Within RPBE on r²SCAN geometries, the recoil ejection of O from the surface of fluorinated anatase TiO2(001), with 4.7 terminal F per nm² (PKA: O with 3 O–Ti bonds to the surface, depth from topmost atom: 1.90 Å, direction: outward normal, cell: 1.28 nm², temperature: 0 K) (remark: not checked against measurements) is found to have a frozen-atom removal energy (to take neutral O far away with every atom frozen) of 7.89 eV.

Within r2SCAN meta-GGA, an O atom (bonded to 1 Ga and 3 Zn; 3.18 Å from the defect) at an O vacancy (charge 0; the missing O was bonded to 1 Ga and 3 Zn; nearest metals Zn at 1.6 Å, Zn at 1.7 Å, Ga at 1.8 Å, Zn at 2.3 Å and Zn at 3.5 Å) in amorphous GaZnO_x (Ga/Zn = 1/2) (remark: not checked against measurements; a learned potential made the glass; with the core hole its sign may differ) is found to have an initial-state O 1s binding-energy shift (relative to its element's mean in the defect-free film) of 0.25 eV and an initial-state O 1s binding-energy shift (relative to the same atom without the defect) of -0.01 eV.

The band of the bend of OH bonded to Hf and Si (one mode per cell) at the reacting site after the step O-H* + Hf(OEt)4 → O-Hf(OEt)3* + EtOH on hydroxylated α-cristobalite SiO₂(101) (single silanols, 4.9 OH/nm²) (computational cell 1.6 nm² in area) was studied in rev-vdW-DF2 (remark: such values missed their lab check in r2SCAN+rVV10; the product may have lower forms), where its harmonic wavenumber equals 892 cm-1.

Within rev-vdW-DF2//r²SCAN+rVV10, the etch step (*N)2(*NH)SiF + HCl(g) → (*N)(*NH)SiClF + *NH (HCl breaking the Si-N back bond (to *N)) on β-Si3N4(0001) with 6.0 NH2 and 6.0 NH per nm² (1.50 nm² cell) (remark: not checked against measurements; a proton is already shared or passed in the adsorbed state) is found to have an adsorption energy before reaction (negative if bound) of -1.00 eV.

Within r2SCAN meta-GGA, a Ga dangling bond with three N back-bonds plus an added O atom near the interface between Al₂SiO₅ and GaN(0001) (Ga-face GaN(0001)/Al₂SiO₅, interface no. 1, 0.8 Å on the GaN side) (remark: one site in one model; the site was built around H, so may be tight; a lower structure may be missing; the passivant also bonds to other atoms; not checked against measurements) is found to have a binding energy (positive if bound) relative to a free O atom (charge +1 before and after) of 2.29 eV and a binding energy (positive if bound) relative to a free O atom (Fermi level at the VBM of GaN) of 2.29 eV.

C on N's site next to interstitial H in BN in F-43m (charge -1, spin 1/2, about Cs symmetry, nucleus: N with 4 B at 1.55 to 1.57 Å, 2.54 Å from the atom with the most spin) was studied in HSE06 hybrid DFT (remark: this charge is never the stable one), where its net p spin on the atom (in its PAW sphere) equals 0.004 electrons.

RhCp(CO) adsorbed on Rh(100) was studied in optB88-vdW//rev-vdW-DF2 (remark: the same calculation in rev-vdW-DF2 missed its lab check; a ligand is bound by another atom than usual; an adsorbate's ring lies on the surface, and has nearly left its metal), where its formation energy (against Rh(s), CH4(g), H2O(g) and H2(g)) equals 5.05 eV.

subsurface C interstitial in Si/Ti-terminated C54-TiSi₂(131) (a < b < c convention, 1.4 C nm⁻², most stable subsurface site at a depth of 2.15–4.3 Å) was studied in r²SCAN+rVV10 on rescaled rev-vdW-DF2 geometries (remark: the same calculation in rev-vdW-DF2 missed its lab check on pure metals), where its absorption energy (C taken from gaseous CH4 minus 2 H2, negative if exothermic) equals 3.01 eV and its energy relative to C on the surface equals 1.17 eV.

H₂O adsorbed on Ru(10-15) precovered with 2.4 Me-amd per nm² (1.69 nm² cell, Me-amd: N,N'-dimethylacetamidinate) was studied in RPBE//rev-vdW-DF2 (remark: the same calculation in rev-vdW-DF2 missed its lab check on clean surfaces; the clean surface's cell may differ in width), where its change in adsorption energy from the clean surface (positive if weaker) equals 0.48 eV.

diffusion of the O interstitial or interstitialcy in bulk WC-type TaN was studied in r2SCAN meta-GGA (remark: not checked against measurements), where its migration barrier equals 4.25 eV.

Within BEEF-vdW on rescaled rev-vdW-DF2 geometries, the RuAl(110) slab with one H atom substituted at the Ru site 4.2 Å below its Al/Ru-terminated surface (including vacancy formation, with H sitting at the side of the vacancy) (remark: the same calculation in rev-vdW-DF2 missed its lab check on pure metals) is found to have a substitution energy (H taken from gaseous ½ H2, Ru returned to solid Ru) of 1.87 eV.

Within LAK with a full core hole on r²SCAN geometries, an O atom (neighbours Ga at 1.98 Å (which has 5 O), In at 2.13 Å (5 O), Ga at 2.14 Å (6 O), In at 2.22 Å (6 O)) in amorphous InGaO_x (In/Ga = 1/2) (undefected host, quenched structure no. 2, broadening width 1 eV, energies corrected to reproduce the experimental peak in ZnO) (remark: such values missed their lab check; a learned potential made the glass) is found to have an onset of the O K-edge absorption (where the cross-section reaches 0.25 Mb) of 532.00 eV, a centroid of the O K-edge absorption (over 528 to 548 eV) of 538.45 eV, a peak energy of the O K-edge absorption (1st of 3 peaks) of 533.7 eV, a peak energy of the O K-edge absorption (2nd of 3 peaks) of 535.3 eV and a peak energy of the O K-edge absorption (3rd of 3 peaks) of 537.9 eV.

An In atom (bonded to 6 O; 3.11 Å from the defect) at an O vacancy holding one H (charge -1; as H on metal; the missing O was bonded to 1 In, 1 Ga and 1 Zn; nearest metals In at 1.7 Å, Ga at 1.8 Å, Ga at 2.7 Å, Ga at 3.1 Å and In at 3.7 Å) in amorphous mixed oxide of indium, gallium and zinc in the atomic proportions 3:2:1 was studied in LAK on r²SCAN geometries (remark: such values missed their lab check, which had only other elements; a learned potential made the glass; metals trap two of the electrons, and in HSE06 such forms are almost never as stable as charge +1; includes a lasting rearrangement of the glass; the sign means little, as η is near 1), where its quadrupole coupling C_Q of ¹¹⁵In equals -160 MHz.

Within RPBE, MoPt2-type Pt₂W (remark: not checked against measurements) is found to have a squared Drude plasma energy (along a) of 61.0 eV², a squared Drude plasma energy (along b) of 23.8 eV² and a squared Drude plasma energy (along c) of 14.3 eV².

RP-phase Sr₅Ti₄O₁₃ ((001) film clamped to the lattice of LaNiO3, space group Ccce, the ideal Ruddlesden-Popper cell's axes a ≤ b) was studied in r²SCAN+rVV10 (remark: not checked against measurements), where its lattice constant a equals 3.806 Å, its lattice constant b equals 3.806 Å, its lattice constant c equals 36.531 Å, its volume per formula unit equals 264.55 Å³ and its mean bond angle at the anions that join octahedra equals 171.4 degrees.

Within r²SCAN+rVV10//rev-vdW-DF2, the reaction Ir(EtCp)(chd)(g) + 39/2 O3(g) → Ir(s) + C6H6(g) + 7 CO2(g) + 39/2 O2(g) + 11/2 H2O(g) (chd: 1,3-cyclohexadiene) (remark: this method missed its lab check, putting depositions too far uphill) is found to have an electronic reaction energy of -75.99 eV, a reaction free energy with each gas at 1 bar (200 °C) of -84.43 eV, a reaction free energy with each gas at 1 bar (300 °C) of -86.25 eV and a reaction free energy with each gas at 1 bar (400 °C) of -88.03 eV.

The reaction S(g) → S(surface) on clean Mo(211) surface after uptake of 2.1 S atoms/nm² (periodic surface cell, 0.97 nm² in area) was studied in rev-vdW-DF2//r²SCAN+rVV10 (remark: r2SCAN+rVV10 missed its lab check; r2SCAN+rVV10's magnetism here may be an artefact), where its mean reaction energy (from zero up to this coverage) equals -6.05 eV.

V on Ti's site in Ti5Si3 in P63/mcm (the lowest of the inequivalent sites, rich limits set by the pure elements or spontaneous vacancies, ignoring other compounds) was studied in r2SCAN meta-GGA (remark: not checked against measurements), where its solution energy (Ti-rich, V from bulk V) equals 0.04 eV and its solution energy (Si-rich, V from bulk V) equals -1.26 eV.

A freestanding nanowire (growth direction [001], diameter 0.43 nm) of PdSi in Pnma, orthorhombic (6-atom Pd₃Si₃ repeat unit, axial transport at 300 K) was studied in PBEsol + non-self-consistent spin-orbit coupling on rescaled r²SCAN geometries (remark: not checked against measurements; partly reconstructed from the ideal cut), where its ballistic conductance (Fermi level shifted by -0.2 eV) equals 0.0615 G₀, its ballistic conductance (Fermi level shifted by -0.1 eV) equals 0.0014 G₀, its ballistic conductance (Fermi level shifted by +0.1 eV) equals 0.0023 G₀ and its ballistic conductance (Fermi level shifted by +0.2 eV) equals 0.100 G₀.

An O atom (bonded to 2 Si at 1.62 to 1.64 Å with an angle of 138°; 2.5 Å from the defect's centre; 0.8 Å into the Si0.5Ge0.5 from the interface) at interstitial H (charge -1; 1.0 Å into the amorphous SiO2 from the interface) in a stack of SiO₂ on Si₀.₅Ge₀.₅(001) biaxially strained to the Si lattice constant was studied in PBEsol ΔSCF on HSE06 geometries (remark: atoms' shifts narrowly missed their lab check; one small model of the interface; the alloy is an ordered stand-in; includes a wider rearrangement of the stack; atoms move off their sites), where its core-level O 1s binding-energy shift (relative to the same atom without the defect) equals -0.27 eV, its initial-state part of the O 1s shift (relative to the same atom without the defect) equals -0.29 eV and its final-state (screening) part of the O 1s shift (relative to the same atom without the defect) equals 0.02 eV.

monoclinic (P21/c) ZrO₂ where La occupies 6.25% of the cation sites and Cl occupies 3.12% of the anion sites (cell and ions relaxed to zero stress, single Zr₃₀La₂O₆₂Cl₂ SQS cell) was studied in DFT (PBEsol) (remark: not checked against measurements), where its energy relative to the polar Pca21 phase equals -46.7 meV per formula unit.

Within r²SCAN molecular dynamics, the recoil ejection of H from the surface of H-terminated Si(110) (one H per surface Si) after addition of 3.2 HF per nm² (hydrogen at a depth of 0.03 Å from the slab's highest atom, attached through 1 H–Si bond, recoiling perpendicularly outward, 0 K, 1.25 nm² cell) (remark: this method missed its lab check on differences between elements' cohesive energies) is found to have a threshold recoil energy of 4.25 eV and a ratio of the threshold recoil energy to the frozen-atom removal energy of 1.10.

Within transition-state theory with Eckart tunneling on ωB97M-V//ωB97X-D3(BJ), the gas-phase abstraction Cu(P(CH3)3)(acac) + CH3 → Cu(P(CH2)(CH3)2)(acac) + CH4 (acac: acetylacetonate) (remark: not checked against measurements) is found to have a log10 of the rate constant in cm³ molecule⁻¹ s⁻¹ (100 °C, high-pressure limit) of -19.2, a log10 of the rate constant in cm³ molecule⁻¹ s⁻¹ (200 °C, high-pressure limit) of -18.2, a log10 of the rate constant in cm³ molecule⁻¹ s⁻¹ (300 °C, high-pressure limit) of -17.4 and a log10 of the rate constant in cm³ molecule⁻¹ s⁻¹ (400 °C, high-pressure limit) of -16.8.

CCCHCC* → CCCCC* + H* on I-precovered Al/Co-terminated CoAl(110) (3.3 I/nm²) (slab area 0.91 × 10⁻¹⁴ cm² per cell) was studied in RPBE//rev-vdW-DF2, where its activation barrier from the adsorbed reactant equals 2.29 eV, its reverse activation barrier from the separately adsorbed products equals 1.51 eV and its energy of the transition state less that on the clean surface, both relative to the gas equals 1.59 eV.